First-principles data

## AlSb (aluminum antimonide), As at the Al position (As$_{\mathrm{Al}}$), electrically neutral
r²SCAN results
off-center displacement of As: 0.02 Å